Computed values

an O dangling bond (backed by one Ge) with added H near the interface of GeO2 on Ge(001), 5.0 Å into the amorphous GeO2 from interface 2 by DFT-r2SCAN (remark: one site in one model; this method missed its lab check) → relaxed O-H bond length, charge 0 0.965 Å, harmonic O-H bond-stretching frequency, q = 0 3779 1/cm, anharmonic O-H stretch wavenumber, charge state 0 3612 1/cm, harmonic O–deuterium stretch wavenumber, q = 0 2751 1/cm, O-D stretch frequency including anharmonicity, defect charge 0 2662 1/cm
C-type Sc₂O₃, N-Mg pair (N_O–Mg_Sc), 0 charge state, on the scandium site with 6 oxygen neighbors between 2.08 and 2.16 Å by DFT-r2SCAN → Bader charge of one Sc atom 4.5 Å from the defect center 2.07 e, Bader charge of one Sc atom 5.6 Å from the defect center 2.06 e
InP (P6₃mc), wurtzite phase, under uniaxial tensile stress in the [21̄1̄0] direction by DFT-r2SCAN → true tensile stress σ at ε = 28.1% 10.9 GPa
gas-phase reaction MoO₂I₂ + CH₃CH(CH₃)OH → MoO₂(CH₃CH(CH₃)O)I + HI by transition-state theory with Eckart tunneling on PBE0-D3(BJ)//ωB97X-D3(BJ) (remark: the same calculation in ωB97M-V missed its lab check on rates) → common logarithm of the high-pressure limiting rate coefficient in cm³ molecule⁻¹ s⁻¹ at 100 °C -19.4, common logarithm of the high-pressure limiting rate coefficient in cm³ molecule⁻¹ s⁻¹ at 200 °C -18.7, common logarithm of the high-pressure limiting rate coefficient in cm³ molecule⁻¹ s⁻¹ at 300 °C -18.1, common logarithm of the high-pressure limiting rate coefficient in cm³ molecule⁻¹ s⁻¹ at 400 °C -17.7
gaseous CoCl2Br, name: bromodichlorocobalt by G0W0@ωB97X-D3(BJ)//ωB97X-D3(BJ) (remark: not checked against measurements) → EB of occupied level 7 (numbered from the HOMO, degenerate levels grouped) 12.2 eV, EB of occupied level 8 (numbered from the HOMO, degenerate levels grouped) 12.3 eV, EB of occupied level 9 (numbered from the HOMO, degenerate levels grouped) 12.4 eV, EB of occupied level 10 (numbered from the HOMO, degenerate levels grouped) 12.4 eV, EB of occupied level 11 (numbered from the HOMO, degenerate levels grouped) 12.8 eV, EB of occupied level 12 (numbered from the HOMO, degenerate levels grouped) 13.1 eV
alpha-quartz SiO₂ (P3₂21), S-B pair (S_O–B_Si), lowest-energy configuration for each charge state by DFT-r2SCAN (remark: not checked against measurements) → charge-state transition level (0/-1) referenced to the VBM 2.67 eV, pressure coefficient of the (0/-1) charge transition level with respect to the valence band edge -25 meV/GPa, d[EC − ε(0/-1)]/dP 118 meV/GPa
CH₃OH* → CH₃O* + H* on acac-precovered Ru(101̄5) (1.8 acac/nm²), 1.69 nm² cell, acac: acetylacetonate by RPBE//rev-vdW-DF2 (remark: the barrier may be too high, as the path starts above the reactants' lowest state; any barrier to entering the layer is left out) → transition-state energy relative to the gas-phase reactant 0.39 eV
OOH* on PF₃-precovered Rh(111), 3.0 PF₃ nm⁻², slab cell with a surface area of 1.01 nm² by rev-vdW-DF2 (remark: this method missed its lab check on clean surfaces; an adsorbed state may be short-lived) → ΔE_form (ref. H₂O(g) and H₂(g)) 3.04 eV
SiMe3(NMe2) adsorbed on GaN(0001), with H on three in four of the top Ga atoms, molecularly adsorbed at 0.95 per nm² by rev-vdW-DF2//r2SCAN+rVV10 (remark: not checked against measurements; the slab has an unscreened polarization field) → electronic adsorption energy ΔE_ads, exothermic negative -0.88 eV
Si dangling bond backed by two Si and one Ge near the interface of the HfO₂/SiO₂ stack on Si₀.₅Ge₀.₅(001) strained to Si, 0.5 Å into the Si0.5Ge0.5 from interface 1, the upper (001) face of Si0.5Ge0.5 against SiO2, total charge 0, reaction: Si-H → bare Si + H in a nearby bond by r2SCAN + harmonic transition-state theory (remark: one path at one site in one model; only H's modes are counted; no tunnelling; the same calculation in HSE06 missed its lab check) → ratio of forward rate constants for H and D, kf(H)/kf(D), at 125 °C 1.9, ratio of forward rate constants for H and D, kf(H)/kf(D), at 400 °C 1.6
Si–N bond cleavage in Si(NH₂)₃-NH₂ (silicon nitride cluster model) via acid hydrolysis with aqueous H₃O⁺, with 4 extra explicit water molecules and 1 M etchant, via an associative route by ωB97M-V/C-PCM//B3LYP-D4 (remark: this method missed its lab check) → Gibbs energy ΔG of the post-reactive complex relative to the reactants at infinite separation (25 °C) -134.7 kJ/mol
gaseous Ga(O2CH)3, name: tris(formato)gallium by G0W0@ωB97X-D3(BJ)//ωB97X-D3(BJ) (remark: not checked against measurements) → EB of occupied level 14 (numbered from the HOMO, degenerate levels grouped) 31.2 eV, EB of occupied level 15 (numbered from the HOMO, degenerate levels grouped) 34.5 eV
2H-WSe2 (P63/mmc), Ta on W's site next to interstitial H, 2H polytype, at the measured lattice, charge 0, C2v symmetry, local vibrational mode: the highest of 3 by DFT-r2SCAN → Δω_harm (H→D at the defect) -411.0 1/cm, harmonic H/D frequency ratio with the defect's H replaced by D 1.412
Ni₂Al₃ (P3̄m1), Zn diffusing by the vacancy mechanism, occupying the Ni lattice site, associated with a missing Ni atom by RPBE on r2SCAN geometries (remark: the same calculation in r2SCAN missed its lab check; an upper bound) → Q at fixed vacancy concentration 2.51 eV
amorphous indium gallium oxide with an atomic In:Ga ratio of 1:5, Ga atom (neighbours O at 1.79, 1.85 and 2.00 Å; H at 1.52 Å; nearest metal Ga at 3.18 Å; 1.52 Å from the defect) at an O vacancy holding one H (charge -1; as H on metal; the missing O was bonded to 1 In and 2 Ga; nearest metals Ga at 1.8 Å, In at 2.1 Å, Ga at 2.1 Å, Ga at 3.4 Å and Ga at 3.6 Å) by DFT-r2SCAN (remark: not checked against measurements; a learned potential made the glass; metals trap two of the electrons, and in HSE06 such forms are almost never as stable as charge +1; without the cell's charged background, about 0.2 eV higher per unit of positive charge; with the core hole its sign may differ) → Ga 1s binding energy shift without final-state effects, relative to the Ga average in the defect-free film -0.78 eV, defect-induced initial-state shift in the Ga 1s binding energy of the same atom -0.34 eV
wurtzite AlN with Mg on 8.33% of the cation sites and Zr on 8.33% of the cation sites, (0001) film at -2% biaxial strain, one quasi-random Al40Mg4Zr4N48 cell, lowest unconstrained path found for polarization reversal in 48 formula units by HSE06 on r2SCAN+rVV10 geometries (remark: not checked against measurements) → activation barrier for ferroelectric switching 86.0 meV per formula unit
low-density a-InGaZnO₄ (ρ = 4.75 g/cm³), O atom (neighbours Ga at 1.84 Å (which has 4 O), Ga at 1.96 Å (4 O), In at 2.08 Å (4 O)), melt-quench model no. 6, without defects, 1 eV smearing, energy calibration from the experimental ZnO peak position by LAK with a full core hole on r2SCAN geometries (remark: such values missed their lab check; a learned potential made the glass) → O K-edge XANES onset energy at σ = 0.25 Mb 531.97 eV, O K-edge absorption centroid position in the 528–548 eV window 538.48 eV, 1st peak energy in O K-XANES (of 2 peaks) 533.3 eV, absorption peak position E_peak at the O K edge (peak 2 of 2) 536.4 eV
amorphous gallium zinc oxide with an atomic Ga:Zn ratio of 5:1, O atom (bonded to 2 Ga and 1 Zn; 3.24 Å from the defect) at interstitial H (charge -1; as H on metal; nearest metals Ga at 1.5 Å, Ga at 2.5 Å, Ga at 2.8 Å, Ga at 2.9 Å and Ga at 2.9 Å) by LAK on r2SCAN geometries (remark: such values missed their lab check; a learned potential made the glass; usually not the lowest form at this charge; includes a lasting rearrangement of the glass) → ¹⁷O C_Q 3.57 MHz
C54-TiSi₂(111) surface step SiHCl₃(a) → SiCl₃(a) + H(a) (Si-terminated, 4.4 CH₃CH(CH₃)O/nm² preadsorbed), slab cell with a surface area of 1.36 nm² by harmonic transition-state theory on r2SCAN+rVV10//rev-vdW-DF2 (remark: the same calculation in rev-vdW-DF2 missed its lab check on clean surfaces' barriers; the surface itself rearranges; the layer rearranges into a lower form than its reference; the layer has a lower arrangement that the search missed; the barrier may be too high, as the path starts above the reactants' lowest state; counts from the reactant's rearranged layer; the top may be too high, as its layer is in a higher form than the reactant's; the search may have missed a lower arrangement of the layer; the barrier may be too low, as DFT didn't follow the whole path; may be too fast, as any rise to the separated fragments isn't counted) → log10 of the forward rate constant in s⁻¹ at 200 °C -5.2, log10 of the forward rate constant in s⁻¹ at 300 °C -2.1, log10 of the forward rate constant in s⁻¹ at 400 °C 0.2
2H-MoS2 (P63/mmc), Ta on Mo's site next to interstitial H, 2H polytype, at the measured lattice, charge 0, C2v symmetry, local vibrational mode: the 3rd highest of 4 by DFT-r2SCAN → Δω_harm (H→D at the defect) -195.8 1/cm, harmonic H/D frequency ratio with the defect's H replaced by D 1.375
adsorbed NO on Al/Cu-terminated η2-CuAl(001), axes b < c < a, slab cell with a surface area of 1.23 nm² by rev-vdW-DF2 (remark: not checked against measurements) → mean adsorption energy per adsorbate at 0.8 per nm² (negative values mean binding) -2.65 eV
initially bare tetragonal SrTiO3(001), SrO-ended, after replacing 0.8 O per nm² by S, reaction O(surface) + H2S(g) → S(surface) + H2O(g), 1.21 nm² slab cell by HSE06//r2SCAN+rVV10 (remark: not checked against measurements) → mean reaction energy between zero coverage and this coverage -1.47 eV
La/H co-doped o-HfO₂ (nonpolar Pbcn, La on 3.12% of cation sites, H on 1.56% of anion sites), zero stress, one Hf₃₁LaO₆₃H special quasirandom structure (SQS) by DFT (LDA) (remark: not checked against measurements) → calculated Eg (counting any defect levels) 4.64 eV
O adsorbed at 8.8 per nm² on H-terminated Ge(110) (one H on each top Ge), removal of one surface atom as GeO(g), 1.36 nm² slab cell by HSE06//r2SCAN+rVV10 (remark: not checked against measurements; an upper bound) → lowest-energy removal cost among the sites examined, any ligands taken off the surface 4.13 eV
AlN, vacancy-S pair (v_N–S_N), charge -1, spin 1/2, about C1 symmetry, nucleus: N with 4 Al at 1.86 to 1.97 Å, 1.97 Å from the atom with the most spin by DFT-HSE06 → smallest-magnitude principal value of the ¹⁴N hyperfine tensor 27.7 MHz, intermediate-magnitude principal value of the ¹⁴N hyperfine tensor 27.9 MHz, largest-magnitude principal value of the ¹⁴N hyperfine tensor 35.1 MHz, part of the ¹⁴N hyperfine constant a_iso due to core-electron spin polarization -1.85 MHz
In_Ti substitutional defect in amorphous Ti₄₂C₁₇N₄₁, averaged over sites by DFT-r2SCAN (remark: not checked against measurements; a learned potential made the glass; some hops differ from the host atom's; sites were chosen for an easy hop of the host's atom) → dopant–vacancy pair binding energy, adjacent Ti vacancy, positive if attractive 0.47 eV
gaseous Rh(PF3)3, name: tris(trifluorophosphine)rhodium by binary-encounter-Bethe (BEB) theory on G0W0 levels//ωB97X-D3(BJ) (remark: not checked against measurements) → maximum total electron ionization cross section σ_max 23.9 Å², position of the maximum in the electron ionisation cross-section 102 eV
gas-phase reaction RhF₅I + HI → RhF₄I₂ + HF by ωB97X-D3(BJ) → d(H–F) of the new bond in the second product 0.93 Å, Mayer bond order of the new H-F bond in the second product 0.97
amorphous gallium zinc oxide with an atomic Ga:Zn ratio of 1:5, O atom (bonded to 4 Zn; 3.16 Å from the defect) at an O vacancy holding one H (charge -1; as H on metal; the missing O was bonded to 1 Ga and 3 Zn; nearest metals Ga at 1.6 Å, Zn at 1.8 Å, Zn at 2.1 Å, Zn at 2.7 Å and Ga at 3.2 Å) by DFT-r2SCAN (remark: such values missed their lab check; a learned potential made the glass; metals trap two of the electrons, and in HSE06 such forms are almost never as stable as charge +1) → ¹⁷O C_Q 4.65 MHz, ηQ 0.32
transition state for the gas-phase protolysis reaction VCl₄ + HI → VCl₃I + HCl, doublet-state reaction by ωB97X-D3(BJ) → d(H–Cl) of the forming bond 1.49 Å, forming-bond H-Cl Mayer BO 0.53
individual fluorine adatom on the surface of monolayer 1T-PtSe₂ by DFT-PBEsol (remark: the same calculation in r2SCAN+rVV10 missed its lab check on barriers) → hopping barrier along the easiest diffusion direction 0.242 eV
diffusion of the B interstitial or interstitialcy along the Σ5 (310)[001] symmetric tilt grain boundary in diamond-cubic Si, defect charge state 0 by DFT-PBEsol (remark: not checked against measurements; a filled level lies in the conduction band, so the defect's own charge may not be the cell's) → energy of the segregated defect minus that of the same defect in bulk Si -0.55 eV